First-principles data

Compound  Case  Functional  Remark  Result
pyrrole adsorbed on TiN(111), with a full layer of O in the places of the next N  coverage 1.08 per nm², intact  rev-vdW-DF2  not checked against measurements; an idealized termination; a bond of the surface opens  Ead (negative values indicate attraction to the surface) -0.49 eV
the reaction Ir(EtCp)(cod)* + H* → Ir(cod)* + EtCpH* on Al/Ir-terminated IrAl(110)  EtCpH: 1-ethylcyclopentadiene, cod: 1,5-cyclooctadiene  optB88-vdW//rev-vdW-DF2  this method puts whole depositions too far uphill  reaction energy at infinite separation of the adsorbed species -1.85 eV
bare W(110) surface  reaction C4H10N* → C4H9* + HN* at a full inhibitor layer of butylamine (bound by BuNH2 → C4H10N* + ½ H2; 6.1 per nm²), 1.48 nm² cell  r2SCAN+rVV10  this method missed its lab check on layers' densities and losses  activation energy 1.46 eV
non-crystalline InGaZnO₄ formed by cooling at 3 kelvin per picosecond  Ga atom (with a share of the trapped electrons; neighbours O at 1.87, 1.93 and 1.98 Å; nearest metal Zn at 2.39 Å; 4.47 Å from the defect) at interstitial H (charge -1; as a hydroxyl; nearest metals Ga at 2.4 Å, Zn at 2.5 Å, Zn at 2.6 Å, In at 2.7 Å and In at 2.8 Å)  LAK on r2SCAN geometries  such values missed their lab check; a learned potential made the glass; metals trap two of the electrons, and in HSE06 such forms are almost never as stable as charge +1; includes a lasting rearrangement of the glass  nuclear quadrupole coupling constant C_Q of ⁷¹Ga -22.7 MHz; electric field gradient asymmetry parameter 0.65
gaseous SbH2(OEt)  name: ethoxodihydridoantimony  CCSD(T)//ωB97X-D3(BJ)  not checked against measurements  vertical IP 9.73 eV; adiabatic ionization energy 8.92 eV; adiabatic EA 0.03 eV; anion VDE 1.43 eV
the aqueous cleavage of the Si-Si bond of SiH2(OH)-SiF3 (a cluster model of silicon) by HF  3 further explicit waters, etchant at 1 mol/L, associative path  LC-ωPBE-D3(BJ)/SMD//B3LYP-D4  this method missed its lab check  ΔG‡(25 °C, largest rise from reactants or any earlier minimum, incl. off-path) 51.9 kJ mol⁻¹; log10 of the Eyring rate constant per bond (s⁻¹) at 25 °C and 1 M etchant 3.7
pristine Rh(111)  O atom (bonded to H and C, and to Rh of the surface) of intact adsorbed EtOH, coverage 1.01 per nm²  RPBE ΔSCF on r2SCAN+rVV10 geometries  not checked against measurements  core-level O 1s binding-energy shift (relative to O bonded to H and C in gaseous EtOH, after adding the adsorbate-free surface's work function) -1.03 eV
organosilicate glass (SiCOH) with one methyl group to each Si (modelled as Si22C22O33H66)  one NH3 molecule, at one cell's lowest site, centred 1.94 Å from the nearest atom of the undisturbed glass, closest contact H to H 2.29 Å, at rest  r2SCAN+rVV10  the glass is a bond-switching model  harmonic wavenumber ν̃ of the 7th highest guest mode in a rigid glass matrix 280 1/cm; harmonic wavenumber ν̃ of the 8th highest guest mode in a rigid glass matrix 240 1/cm; harmonic wavenumber ν̃ of the 9th highest guest mode in a rigid glass matrix 210 1/cm; harmonic wavenumber ν̃ of the 10th highest guest mode in a rigid glass matrix 130 1/cm; harmonic wavenumber ν̃ of the 11th highest guest mode in a rigid glass matrix 100 1/cm
layered hexagonal (held flat) GaN with Be on 6.25% of the cation sites and compensating vacancies on 2.08% of the N sites  stress-free, one quasi-random Ga45Be3N47 cell  r2SCAN  not checked against measurements  a 3.287 Å; lattice parameter c 4.713 Å
polar o-Hf₀.₅Zr₀.₅O₂ co-doped on the cation sublattice with Al (3.12%) and Ta (3.12%)  stress-free, one quasi-random Hf15Zr15AlTaO64 cell, single domain, axis 1 the long one and 3 along the polarization as counted from fluorite  PBEsol  not checked against measurements  C11 355 GPa; C22 382 GPa; C33 376 GPa; C23 127 GPa; C13 107 GPa; C12 138 GPa
amorphous SiO₂ surface with an OH density of 4.1 nm⁻²  reaction O-H* + IMe → O* and (IMe·H)* (IMe = 1,3-dimethylimidazol-2-ylidene), 1.45 nm² cell  rev-vdW-DF2//r2SCAN+rVV10  not checked against measurements; one patch of a glass that a learned potential made; the reference surface relaxed to a lower form; the slab has a lower form  reaction energy before product desorption, relative to the separated reactants -2.17 eV
polar Pca2₁ Hf₀.₅Zr₀.₅O₂ containing Sc on 6.25% of cation sites together with compensating O-site vacancies on 1.56% of O sites  (001) film at +1% biaxial strain, one quasi-random Hf15Zr15Sc2O63 cell, lowest unconstrained path found for polarization reversal in 32 formula units  HSE06 on r2SCAN+rVV10 geometries  not checked against measurements; the path passes a structure below both polar states  activation barrier for ferroelectric switching 11.7 meV per formula unit